gas-phase reaction Ru(C2H5)Cp(CO)2 + SiCl(OSiH3)3 → Ru(C2H5)Cl(CO)2 + Si(OSiH3)3(cyclo[CHCHCHCHCH]), second reactant: a molecular model of a chloride; surface modeled: silica
functional: ωB97X-D3(BJ)
distance between the newly bonded Ru and Cl atoms in the first product: 2.32 Å
MBO of the newly formed Ru–Cl bond in product 1: 0.84
Hirshfeld partial charge on the Ru atom of the first product: 0.35 e
Si-C distance (new bond, second product): 1.87 Å
Mayer's bond order for the new silicon-carbon bond in the second-listed product: 0.98
Hirshfeld charge q(Si) at the reaction site of product 2: 0.56 e

CpRu(CO)2Et + BCl3 → CpRu(CO)2Cl + BCl2CH2CH3 exchange in the gas phase
functional: ωB97X-D3(BJ)
distance between the newly bonded Ru and Cl atoms in the first product: 2.37 Å
MBO of the newly formed Ru–Cl bond in product 1: 0.89
Hirshfeld partial charge on the Ru atom of the first product: 0.33 e
B-C distance (new bond, second product): 1.56 Å
Mayer's bond order for the new boron-carbon bond in the second-listed product: 1.15
q(B) (Hirshfeld, second product): 0.18 e